an isolated pair of neutral Na and Pb atoms, lowest electronic state found, classical scattering by the repulsive part of the potential, by centre-of-mass energy by scalar-relativistic PBE0 (remark: not checked against measurements) => cross section for momentum transfer at an energy of 100 eV 3.97 Å², cross section for momentum transfer at an energy of 300 eV 2.40 Å², cross section for momentum transfer at an energy of 1000 eV 1.22 Å², cross section for momentum transfer at an energy of 3000 eV 0.605 Å²
neon–phosphorus neutral-atom pair in isolation, lowest-lying state found, classical elastic scattering, repulsive part of the interaction, vs. relative kinetic energy by scalar-relativistic CCSD(T) (remark: not checked against measurements) => cross section for momentum transfer at an energy of 100 eV 2.21 Å², cross section for momentum transfer at an energy of 300 eV 1.29 Å², cross section for momentum transfer at an energy of 1000 eV 0.547 Å², cross section for momentum transfer at an energy of 3000 eV 0.217 Å²
indium–thallium neutral-atom pair in isolation, lowest-lying state found, classical elastic scattering, repulsive part of the interaction, vs. relative kinetic energy by scalar-relativistic ωB97M-V (remark: not checked against measurements) => cross section for momentum transfer at an energy of 100 eV 5.88 Å², cross section for momentum transfer at an energy of 300 eV 3.89 Å², cross section for momentum transfer at an energy of 1000 eV 2.23 Å², cross section for momentum transfer at an energy of 3000 eV 1.26 Å²
tin–platinum neutral-atom pair in isolation, lowest-lying state found, classical elastic scattering, repulsive part of the interaction, vs. relative kinetic energy by scalar-relativistic LDA (remark: not checked against measurements) => cross section for momentum transfer at an energy of 100 eV 5.59 Å², cross section for momentum transfer at an energy of 300 eV 3.73 Å², cross section for momentum transfer at an energy of 1000 eV 2.16 Å², cross section for momentum transfer at an energy of 3000 eV 1.22 Å²
niobium–tungsten neutral-atom pair in isolation, lowest-lying state found, classical elastic scattering, repulsive part of the interaction, vs. relative kinetic energy by scalar-relativistic MP2 (remark: not checked against measurements; far from CCSD(T), as second order isn't enough) => cross section for momentum transfer at an energy of 100 eV 4.60 Å², cross section for momentum transfer at an energy of 300 eV 3.17 Å², cross section for momentum transfer at an energy of 1000 eV 1.89 Å², cross section for momentum transfer at an energy of 3000 eV 1.06 Å²
an isolated pair of neutral Ni and Cu atoms, lowest electronic state found, classical scattering by the repulsive part of the potential, by centre-of-mass energy by scalar-relativistic ωB97M-V (remark: not checked against measurements) => cross section for momentum transfer at an energy of 100 eV 3.37 Å², cross section for momentum transfer at an energy of 300 eV 2.11 Å², cross section for momentum transfer at an energy of 1000 eV 1.11 Å², cross section for momentum transfer at an energy of 3000 eV 0.580 Å²
an isolated pair of neutral Li and Al atoms, lowest electronic state found, classical scattering by the repulsive part of the potential, by centre-of-mass energy by scalar-relativistic PBE0 (remark: not checked against measurements) => cross section for momentum transfer at an energy of 100 eV 1.34 Å², cross section for momentum transfer at an energy of 300 eV 0.626 Å², cross section for momentum transfer at an energy of 1000 eV 0.202 Å², cross section for momentum transfer at an energy of 3000 eV 0.0608 Å²
technetium–antimony neutral-atom pair in isolation, lowest-lying state found, classical elastic scattering, repulsive part of the interaction, vs. relative kinetic energy by scalar-relativistic LDA (remark: not checked against measurements) => cross section for momentum transfer at an energy of 100 eV 5.30 Å², cross section for momentum transfer at an energy of 300 eV 3.40 Å², cross section for momentum transfer at an energy of 1000 eV 1.89 Å², cross section for momentum transfer at an energy of 3000 eV 1.03 Å²
helium–palladium neutral-atom pair in isolation, lowest-lying state found, classical elastic scattering, repulsive part of the interaction, vs. relative kinetic energy by scalar-relativistic CCSD(T) (remark: not checked against measurements) => cross section for momentum transfer at an energy of 100 eV 1.50 Å², cross section for momentum transfer at an energy of 300 eV 0.787 Å², cross section for momentum transfer at an energy of 1000 eV 0.336 Å², cross section for momentum transfer at an energy of 3000 eV 0.121 Å²
rubidium–platinum neutral-atom pair in isolation, lowest-lying state found, classical elastic scattering, repulsive part of the interaction, vs. relative kinetic energy by scalar-relativistic MP2 (remark: not checked against measurements) => cross section for momentum transfer at an energy of 100 eV 4.98 Å², cross section for momentum transfer at an energy of 300 eV 3.30 Å², cross section for momentum transfer at an energy of 1000 eV 1.91 Å², cross section for momentum transfer at an energy of 3000 eV 1.05 Å²
lanthanum–osmium neutral-atom pair in isolation, lowest-lying state found, classical elastic scattering, repulsive part of the interaction, vs. relative kinetic energy by scalar-relativistic PBE0 (remark: not checked against measurements) => cross section for momentum transfer at an energy of 100 eV 5.33 Å², cross section for momentum transfer at an energy of 300 eV 3.69 Å², cross section for momentum transfer at an energy of 1000 eV 2.21 Å², cross section for momentum transfer at an energy of 3000 eV 1.25 Å²
niobium–cesium neutral-atom pair in isolation, lowest-lying state found, classical elastic scattering, repulsive part of the interaction, vs. relative kinetic energy by scalar-relativistic CCSD(T) (remark: not checked against measurements; less sure, as one determinant describes the pair poorly) => cross section for momentum transfer at an energy of 100 eV 5.83 Å², cross section for momentum transfer at an energy of 300 eV 3.65 Å², cross section for momentum transfer at an energy of 1000 eV 1.96 Å², cross section for momentum transfer at an energy of 3000 eV 1.05 Å²
sulfur–tantalum neutral-atom pair in isolation, lowest-lying state found, classical elastic scattering, repulsive part of the interaction, vs. relative kinetic energy by scalar-relativistic MP2 (remark: not checked against measurements; less sure, as one determinant describes the pair poorly) => cross section for momentum transfer at an energy of 100 eV 4.01 Å², cross section for momentum transfer at an energy of 300 eV 2.49 Å², cross section for momentum transfer at an energy of 1000 eV 1.31 Å²
scandium–tin neutral-atom pair in isolation, lowest-lying state found, classical elastic scattering, repulsive part of the interaction, vs. relative kinetic energy by scalar-relativistic LDA (remark: not checked against measurements) => cross section for momentum transfer at an energy of 100 eV 4.57 Å², cross section for momentum transfer at an energy of 300 eV 2.73 Å², cross section for momentum transfer at an energy of 1000 eV 1.42 Å², cross section for momentum transfer at an energy of 3000 eV 0.719 Å²
an isolated pair of neutral V and Lu atoms, lowest electronic state found, classical scattering by the repulsive part of the potential, by centre-of-mass energy by scalar-relativistic ωB97M-V (remark: not checked against measurements) => cross section for momentum transfer at an energy of 100 eV 3.94 Å², cross section for momentum transfer at an energy of 300 eV 2.53 Å², cross section for momentum transfer at an energy of 1000 eV 1.45 Å², cross section for momentum transfer at an energy of 3000 eV 0.784 Å²
technetium–tantalum neutral-atom pair in isolation, lowest-lying state found, classical elastic scattering, repulsive part of the interaction, vs. relative kinetic energy by scalar-relativistic r2SCAN (remark: not checked against measurements) => cross section for momentum transfer at an energy of 100 eV 4.58 Å², cross section for momentum transfer at an energy of 300 eV 3.16 Å², cross section for momentum transfer at an energy of 1000 eV 1.90 Å², cross section for momentum transfer at an energy of 3000 eV 1.07 Å²
calcium–lanthanum neutral-atom pair in isolation, lowest-lying state found, classical elastic scattering, repulsive part of the interaction, vs. relative kinetic energy by scalar-relativistic PBE0 (remark: not checked against measurements) => cross section for momentum transfer at an energy of 100 eV 4.85 Å², cross section for momentum transfer at an energy of 300 eV 2.90 Å², cross section for momentum transfer at an energy of 1000 eV 1.46 Å², cross section for momentum transfer at an energy of 3000 eV 0.739 Å²
hydrogen–rhenium neutral-atom pair in isolation, lowest-lying state found, classical elastic scattering, repulsive part of the interaction, vs. relative kinetic energy by scalar-relativistic r2SCAN (remark: not checked against measurements) => cross section for momentum transfer at an energy of 100 eV 1.19 Å², cross section for momentum transfer at an energy of 300 eV 0.586 Å², cross section for momentum transfer at an energy of 1000 eV 0.227 Å², cross section for momentum transfer at an energy of 3000 eV 0.0841 Å²
arsenic–antimony neutral-atom pair in isolation, lowest-lying state found, classical elastic scattering, repulsive part of the interaction, vs. relative kinetic energy by scalar-relativistic ωB97M-V (remark: not checked against measurements) => cross section for momentum transfer at an energy of 100 eV 4.75 Å², cross section for momentum transfer at an energy of 300 eV 3.03 Å², cross section for momentum transfer at an energy of 1000 eV 1.70 Å², cross section for momentum transfer at an energy of 3000 eV 0.885 Å²
carbon–tantalum neutral-atom pair in isolation, lowest-lying state found, classical elastic scattering, repulsive part of the interaction, vs. relative kinetic energy by scalar-relativistic PBE0 (remark: not checked against measurements) => cross section for momentum transfer at an energy of 100 eV 2.56 Å², cross section for momentum transfer at an energy of 300 eV 1.56 Å², cross section for momentum transfer at an energy of 1000 eV 0.781 Å², cross section for momentum transfer at an energy of 3000 eV 0.366 Å²
copper–tin neutral-atom pair in isolation, lowest-lying state found, classical elastic scattering, repulsive part of the interaction, vs. relative kinetic energy by scalar-relativistic CCSD(T) (remark: not checked against measurements) => cross section for momentum transfer at an energy of 100 eV 4.35 Å², cross section for momentum transfer at an energy of 300 eV 2.82 Å²
an isolated pair of neutral N and Pt atoms, lowest electronic state found, classical scattering by the repulsive part of the potential, by centre-of-mass energy by scalar-relativistic ωB97M-V (remark: not checked against measurements) => cross section for momentum transfer at an energy of 100 eV 2.70 Å², cross section for momentum transfer at an energy of 300 eV 1.70 Å², cross section for momentum transfer at an energy of 1000 eV 0.895 Å², cross section for momentum transfer at an energy of 3000 eV 0.428 Å²
potassium–gold neutral-atom pair in isolation, lowest-lying state found, classical elastic scattering, repulsive part of the interaction, vs. relative kinetic energy by scalar-relativistic MP2 (remark: not checked against measurements; less sure, as one determinant describes the pair poorly) => cross section for momentum transfer at an energy of 3000 eV 0.794 Å²
an isolated pair of neutral Ca and Y atoms, lowest electronic state found, classical scattering by the repulsive part of the potential, by centre-of-mass energy by scalar-relativistic LDA (remark: not checked against measurements) => cross section for momentum transfer at an energy of 100 eV 4.24 Å², cross section for momentum transfer at an energy of 300 eV 2.52 Å², cross section for momentum transfer at an energy of 1000 eV 1.27 Å², cross section for momentum transfer at an energy of 3000 eV 0.610 Å²
potassium–lead neutral-atom pair in isolation, lowest-lying state found, classical elastic scattering, repulsive part of the interaction, vs. relative kinetic energy by scalar-relativistic PBE0 (remark: not checked against measurements) => cross section for momentum transfer at an energy of 100 eV 5.02 Å², cross section for momentum transfer at an energy of 300 eV 3.00 Å², cross section for momentum transfer at an energy of 1000 eV 1.60 Å², cross section for momentum transfer at an energy of 3000 eV 0.822 Å²
sodium–gold neutral-atom pair in isolation, lowest-lying state found, classical elastic scattering, repulsive part of the interaction, vs. relative kinetic energy by scalar-relativistic CCSD(T) (remark: not checked against measurements; less sure, as one determinant describes the pair poorly) => cross section for momentum transfer at an energy of 100 eV 3.81 Å², cross section for momentum transfer at an energy of 300 eV 2.29 Å², cross section for momentum transfer at an energy of 1000 eV 1.18 Å²
fluorine–ruthenium neutral-atom pair in isolation, lowest-lying state found, classical elastic scattering, repulsive part of the interaction, vs. relative kinetic energy by scalar-relativistic PBE0 (remark: not checked against measurements) => cross section for momentum transfer at an energy of 100 eV 2.71 Å², cross section for momentum transfer at an energy of 300 eV 1.64 Å², cross section for momentum transfer at an energy of 1000 eV 0.860 Å², cross section for momentum transfer at an energy of 3000 eV 0.398 Å²
lithium–krypton neutral-atom pair in isolation, lowest-lying state found, classical elastic scattering, repulsive part of the interaction, vs. relative kinetic energy by scalar-relativistic LDA (remark: not checked against measurements) => cross section for momentum transfer at an energy of 100 eV 2.04 Å², cross section for momentum transfer at an energy of 300 eV 0.984 Å², cross section for momentum transfer at an energy of 1000 eV 0.393 Å², cross section for momentum transfer at an energy of 3000 eV 0.143 Å²
potassium–niobium neutral-atom pair in isolation, lowest-lying state found, classical elastic scattering, repulsive part of the interaction, vs. relative kinetic energy by scalar-relativistic r2SCAN (remark: not checked against measurements) => cross section for momentum transfer at an energy of 100 eV 4.16 Å², cross section for momentum transfer at an energy of 300 eV 2.49 Å², cross section for momentum transfer at an energy of 1000 eV 1.28 Å², cross section for momentum transfer at an energy of 3000 eV 0.614 Å²
an isolated pair of neutral Kr and Sn atoms, lowest electronic state found, classical scattering by the repulsive part of the potential, by centre-of-mass energy by scalar-relativistic Hartree-Fock (remark: not checked against measurements) => cross section for momentum transfer at an energy of 100 eV 5.31 Å², cross section for momentum transfer at an energy of 300 eV 3.24 Å², cross section for momentum transfer at an energy of 1000 eV 1.79 Å², cross section for momentum transfer at an energy of 3000 eV 0.934 Å²
an isolated pair of neutral Rh and Lu atoms, lowest electronic state found, classical scattering by the repulsive part of the potential, by centre-of-mass energy by scalar-relativistic PBE0 (remark: not checked against measurements) => cross section for momentum transfer at an energy of 100 eV 4.64 Å², cross section for momentum transfer at an energy of 300 eV 3.15 Å², cross section for momentum transfer at an energy of 1000 eV 1.89 Å², cross section for momentum transfer at an energy of 3000 eV 1.07 Å²
an isolated pair of neutral Cu and Rh atoms, lowest electronic state found, classical scattering by the repulsive part of the potential, by centre-of-mass energy by scalar-relativistic ωB97M-V (remark: not checked against measurements) => cross section for momentum transfer at an energy of 100 eV 3.97 Å², cross section for momentum transfer at an energy of 300 eV 2.53 Å², cross section for momentum transfer at an energy of 1000 eV 1.41 Å², cross section for momentum transfer at an energy of 3000 eV 0.773 Å²